At the HSE level, a (110) slab of Ta2Ni3 in P4/nmm, #129 (8.9-Å-thick slab) (remark: doubtful: it includes the strain energy of another functional's geometry) shows a surface energy of 2.45 J m⁻². At the GGA-PBEsol level, a (001) slab of Sc3GeTe2 in Fddd, #70 (6.0-Å-thick slab) shows a surface energy of 1.45 J m⁻². According to HSE, a (100) slab of HfPd4In3 in I4/mmm, #139 (11.6-Å-thick slab) (remark: doubtful: it includes the strain energy of another functional's geometry) has a surface energy of 1.14 J m⁻². At the PET-MAD-S 1.6 (machine-learned potential) level, a (110) slab of Bi2Pd in Fm-3m, #225 (14.3-Å-thick slab) shows a surface energy of 0.44 J m⁻². At the SevenNet-l3i5 (machine-learned potential) level, the (100) surface of ScNi2Ge2 in I4/mmm (7.7 Å film) shows a surface energy of 1.10 J m⁻². According to r²SCAN, a (100) slab of La4In2O in I4/mmm, #139 (7.3-Å-thick slab) has a surface energy of 0.90 J m⁻². At the r²SCAN level, a (010) slab of Pd5Au in C2/m, #12 (16.6-Å-thick slab) shows a surface energy of 1.76 J m⁻². At the GGA-PBEsol level, the (100) surface of CoIn5 in I4/mcm (3.5 Å film) shows a surface energy of 0.75 J m⁻². At the GGA-PBEsol level, a (11-20) slab of Co3Ni in R-3m, #166 (7.3-Å-thick slab) shows a surface energy of 2.86 J m⁻². According to GGA-PBEsol, a (010) slab of AgMnO4 in P2_1/c, #14 (12.5-Å-thick slab) has a surface energy of 0.21 J m⁻². At the r²SCAN level, a (001) slab of ZrPtPd2 in Cmcm, #63 (9.2-Å-thick slab) shows a surface energy of 1.68 J m⁻². At the HSE03 level, a (100) slab of In2Ga3AsSb4 in Imm2, #44 (6.6-Å-thick slab) (remark: doubtful: it includes the strain energy of another functional's geometry) shows a surface energy of 0.49 J m⁻².